Calculated properties

Pb3Te2Br2 in #12 was studied in LDA, where its calculated band-gap energy equals 0.97 eV. Ag2AsOF5 in #44 ((001)-plane biaxial strain: -2%) was studied in DD-RSH-CAM, where its calculated band-gap energy equals 6.44 eV. Within HSE06, Sn2HfF8 in #12 (+1.5% (001) biaxial strain, out-of-plane dimension fixed) is found to have a calculated band-gap energy of 5.18 eV. Within M06, MgLi2SiS2Se2 in #6 (Pm chemical order, 50% hetero-pairs) is found to have a calculated band-gap energy of 4.30 eV. Within BLYP, Sb3InTe6 in R3m is found to have a calculated band-gap energy of 0.00 eV. Within HSE06, BaBPO5 in P3221 is found to have a calculated band-gap energy of 7.58 eV. Within M06-SX, ErCuO3 in #167 (remark: not the ground state) is found to have a calculated band-gap energy of 0.00 eV. Within HSE06, Hf3Sn2S3Se7 in #156 is found to have a calculated band-gap energy of 1.26 eV.